DFT results

the gas-phase abstraction SiH2(CH3)2 + Br → SiH(CH3)2 + HBr by collision-limit rate theory on PW6B95-D3(BJ)//ωB97X-D3(BJ) (remark: no saddle was found, and the real rate may be far lower) → log10 of the upper-bound bimolecular rate constant in cm³/(molecule·s) at 100 °C (high-pressure limit) -11.1, log10 of the upper-bound bimolecular rate constant in cm³/(molecule·s) at 200 °C (high-pressure limit) -10.3, log10 of the upper-bound bimolecular rate constant in cm³/(molecule·s) at 300 °C (high-pressure limit) -9.9, log10 of the upper-bound bimolecular rate constant in cm³/(molecule·s) at 400 °C (high-pressure limit) -9.7
the gas-phase ligand exchange HfF4 + Al(CH3)3 → Hf(CH3)F3 + Al(CH3)2F by collision-limit rate theory on CCSD(T)//ωB97X-D3(BJ) (remark: not checked against measurements; no saddle was found, and the real rate may be far lower; the pair may be trapped as a complex) → log10 of the upper-bound bimolecular rate constant in cm³/(molecule·s) at 100 °C (high-pressure limit) -9.9, log10 of the upper-bound bimolecular rate constant in cm³/(molecule·s) at 200 °C (high-pressure limit) -9.7, log10 of the upper-bound bimolecular rate constant in cm³/(molecule·s) at 300 °C (high-pressure limit) -9.6, log10 of the upper-bound bimolecular rate constant in cm³/(molecule·s) at 400 °C (high-pressure limit) -9.5
exchange reaction HfI4(g) + BH3(g) → HfHI3(g) + BH2I(g) by collision-limit rate theory on PW6B95-D3(BJ)//ωB97X-D3(BJ) (remark: not checked against measurements; no saddle was found, and the real rate may be far lower) → log10 of the upper-bound bimolecular rate constant in cm³/(molecule·s) at 100 °C (high-pressure limit) -24.3, log10 of the upper-bound bimolecular rate constant in cm³/(molecule·s) at 200 °C (high-pressure limit) -20.6, log10 of the upper-bound bimolecular rate constant in cm³/(molecule·s) at 300 °C (high-pressure limit) -18.2, log10 of the upper-bound bimolecular rate constant in cm³/(molecule·s) at 400 °C (high-pressure limit) -16.5
gas-phase reaction Hf(N(CH3)2)4 + Si(OH)(NH2)3 → Hf(OSi(NH2)3)(N(CH3)2)3 + HN(CH3)2, second reactant: a molecular model of a silanol on nitride; surface modeled: silicon nitride by collision theory for hard spheres 5 Å across (remark: not checked against measurements; no saddle was found, and the real rate may be far lower) → log10 of the upper-bound bimolecular rate constant in cm³/(molecule·s) at 100 °C (high-pressure limit) -9.6, log10 of the upper-bound bimolecular rate constant in cm³/(molecule·s) at 200 °C (high-pressure limit) -9.5, log10 of the upper-bound bimolecular rate constant in cm³/(molecule·s) at 300 °C (high-pressure limit) -9.5, log10 of the upper-bound bimolecular rate constant in cm³/(molecule·s) at 400 °C (high-pressure limit) -9.5
gas-phase reaction Al(CH3)3 + Si(O)(OSiH3)2 → Al(OSi(CH3)(OSiH3)2)(CH3)2, second reactant: a molecular model of a silanone, which is an Si=O; surface modeled: silica by collision theory for hard spheres 5 Å across (remark: not checked against measurements; no saddle was found, and the real rate may be far lower) → log10 of the upper-bound bimolecular rate constant in cm³/(molecule·s) at 100 °C (high-pressure limit) -9.5, log10 of the upper-bound bimolecular rate constant in cm³/(molecule·s) at 200 °C (high-pressure limit) -9.4, log10 of the upper-bound bimolecular rate constant in cm³/(molecule·s) at 300 °C (high-pressure limit) -9.4, log10 of the upper-bound bimolecular rate constant in cm³/(molecule·s) at 400 °C (high-pressure limit) -9.4
exchange reaction ZrCl4(g) + Al(C2H5)3(g) → Zr(C2H5)Cl3(g) + Al(C2H5)2Cl(g) by collision-limit rate theory on PBE0-D3(BJ)//ωB97X-D3(BJ) (remark: not checked against measurements; no saddle was found, and the real rate may be far lower) → log10 of the upper-bound bimolecular rate constant in cm³/(molecule·s) at 100 °C (high-pressure limit) -9.7, log10 of the upper-bound bimolecular rate constant in cm³/(molecule·s) at 200 °C (high-pressure limit) -9.6, log10 of the upper-bound bimolecular rate constant in cm³/(molecule·s) at 300 °C (high-pressure limit) -9.5, log10 of the upper-bound bimolecular rate constant in cm³/(molecule·s) at 400 °C (high-pressure limit) -9.5
exchange reaction TiBr4(g) + AlH3(g) → TiHBr3(g) + AlH2Br(g) by collision-limit rate theory on PBE0-D3(BJ)//ωB97X-D3(BJ) (remark: not checked against measurements; no saddle was found, and the real rate may be far lower) → log10 of the upper-bound bimolecular rate constant in cm³/(molecule·s) at 100 °C (high-pressure limit) -10.0, log10 of the upper-bound bimolecular rate constant in cm³/(molecule·s) at 200 °C (high-pressure limit) -9.6, log10 of the upper-bound bimolecular rate constant in cm³/(molecule·s) at 300 °C (high-pressure limit) -9.5, log10 of the upper-bound bimolecular rate constant in cm³/(molecule·s) at 400 °C (high-pressure limit) -9.4
gas-phase oxidative-addition pathway from RhCl(CO)2 + SiH2Cl2 to RhH(SiHCl2)Cl(CO)2 by collision-limit rate theory on CCSD(T)//ωB97X-D3(BJ) (remark: the same calculation in ωB97M-V missed its lab check on rates; no saddle was found, and the real rate may be far lower; may be far slower at low pressure) → log10 of the upper-bound bimolecular rate constant in cm³/(molecule·s) at 100 °C (high-pressure limit) -9.6, log10 of the upper-bound bimolecular rate constant in cm³/(molecule·s) at 200 °C (high-pressure limit) -9.5, log10 of the upper-bound bimolecular rate constant in cm³/(molecule·s) at 300 °C (high-pressure limit) -9.5, log10 of the upper-bound bimolecular rate constant in cm³/(molecule·s) at 400 °C (high-pressure limit) -9.4
exchange reaction MoO2F2(g) + Al(CH3)3(g) → MoO2(CH3)F(g) + Al(CH3)2F(g) by collision theory for hard spheres 5 Å across (remark: not checked against measurements; no saddle was found, and the real rate may be far lower) → log10 of the upper-bound bimolecular rate constant in cm³/(molecule·s) at 100 °C (high-pressure limit) -9.5, log10 of the upper-bound bimolecular rate constant in cm³/(molecule·s) at 200 °C (high-pressure limit) -9.5, log10 of the upper-bound bimolecular rate constant in cm³/(molecule·s) at 300 °C (high-pressure limit) -9.4, log10 of the upper-bound bimolecular rate constant in cm³/(molecule·s) at 400 °C (high-pressure limit) -9.4
exchange reaction MoBr4(g) + BH3(g) → MoHBr3(g) + BH2Br(g) by collision-limit rate theory on PBE0-D3(BJ)//ωB97X-D3(BJ) (remark: not checked against measurements; no saddle was found, and the real rate may be far lower) → log10 of the upper-bound bimolecular rate constant in cm³/(molecule·s) at 100 °C (high-pressure limit) -11.7, log10 of the upper-bound bimolecular rate constant in cm³/(molecule·s) at 200 °C (high-pressure limit) -10.8, log10 of the upper-bound bimolecular rate constant in cm³/(molecule·s) at 300 °C (high-pressure limit) -10.1, log10 of the upper-bound bimolecular rate constant in cm³/(molecule·s) at 400 °C (high-pressure limit) -9.7
exchange reaction TiF4(g) + AlCl3(g) → TiClF3(g) + AlCl2F(g) by collision-limit rate theory on ωB97M-V//ωB97X-D3(BJ) (remark: not checked against measurements; no saddle was found, and the real rate may be far lower) → log10 of the upper-bound bimolecular rate constant in cm³/(molecule·s) at 100 °C (high-pressure limit) -9.8, log10 of the upper-bound bimolecular rate constant in cm³/(molecule·s) at 200 °C (high-pressure limit) -9.7, log10 of the upper-bound bimolecular rate constant in cm³/(molecule·s) at 300 °C (high-pressure limit) -9.6, log10 of the upper-bound bimolecular rate constant in cm³/(molecule·s) at 400 °C (high-pressure limit) -9.5
exchange reaction TiBr4(g) + Al(CH3)2Cl(g) → TiBr3Cl(g) + Al(CH3)2Br(g) by collision-limit rate theory on PW6B95-D3(BJ)//ωB97X-D3(BJ) (remark: not checked against measurements; no saddle was found, and the real rate may be far lower) → log10 of the upper-bound bimolecular rate constant in cm³/(molecule·s) at 100 °C (high-pressure limit) -9.8, log10 of the upper-bound bimolecular rate constant in cm³/(molecule·s) at 200 °C (high-pressure limit) -9.7, log10 of the upper-bound bimolecular rate constant in cm³/(molecule·s) at 300 °C (high-pressure limit) -9.6, log10 of the upper-bound bimolecular rate constant in cm³/(molecule·s) at 400 °C (high-pressure limit) -9.6
gas-phase oxygen transfer Ir(EtCp) + N2O → IrO(EtCp) + N2 by collision theory for hard spheres 5 Å across (remark: not checked against measurements; no saddle was found, and the real rate may be far lower; needs a change of spin, so may be far slower) → common logarithm of an upper bound on the second-order rate constant in cm³/molecule/s (100 °C, singlet reaction path, infinite-pressure limit) -9.4, common logarithm of an upper bound on the second-order rate constant in cm³/molecule/s (200 °C, singlet reaction path, infinite-pressure limit) -9.4, common logarithm of an upper bound on the second-order rate constant in cm³/molecule/s (300 °C, singlet reaction path, infinite-pressure limit) -9.4, common logarithm of an upper bound on the second-order rate constant in cm³/molecule/s (400 °C, singlet reaction path, infinite-pressure limit) -9.3
gas-phase oxidative-addition pathway from W(CO)5 + SiH4 to WH(SiH3)(CO)5 by collision theory for hard spheres 5 Å across (remark: not checked against measurements; no saddle was found, and the real rate may be far lower; one step's saddle wasn't found in DFT; may be far slower at low pressure) → log10 of the upper-bound bimolecular rate constant in cm³/(molecule·s) at 100 °C (high-pressure limit) -9.4, log10 of the upper-bound bimolecular rate constant in cm³/(molecule·s) at 200 °C (high-pressure limit) -9.3, log10 of the upper-bound bimolecular rate constant in cm³/(molecule·s) at 300 °C (high-pressure limit) -9.3, log10 of the upper-bound bimolecular rate constant in cm³/(molecule·s) at 400 °C (high-pressure limit) -9.3
the gas-phase ligand exchange MoBr4 + AlCl3 → MoBr3Cl + AlBrCl2 by collision-limit rate theory on PW6B95-D3(BJ)//ωB97X-D3(BJ) (remark: not checked against measurements; no saddle was found, and the real rate may be far lower) → log10 of the upper-bound bimolecular rate constant in cm³/(molecule·s) at 100 °C (high-pressure limit) -10.0, log10 of the upper-bound bimolecular rate constant in cm³/(molecule·s) at 200 °C (high-pressure limit) -9.8, log10 of the upper-bound bimolecular rate constant in cm³/(molecule·s) at 300 °C (high-pressure limit) -9.7, log10 of the upper-bound bimolecular rate constant in cm³/(molecule·s) at 400 °C (high-pressure limit) -9.6
exchange reaction InF3(g) + Zn(C2H5)2(g) → In(C2H5)F2(g) + Zn(C2H5)F(g) by collision theory for hard spheres 5 Å across (remark: not checked against measurements; no saddle was found, and the real rate may be far lower; the pair may be trapped as a complex) → log10 of the upper-bound bimolecular rate constant in cm³/(molecule·s) at 100 °C (high-pressure limit) -9.6, log10 of the upper-bound bimolecular rate constant in cm³/(molecule·s) at 200 °C (high-pressure limit) -9.5, log10 of the upper-bound bimolecular rate constant in cm³/(molecule·s) at 300 °C (high-pressure limit) -9.5, log10 of the upper-bound bimolecular rate constant in cm³/(molecule·s) at 400 °C (high-pressure limit) -9.5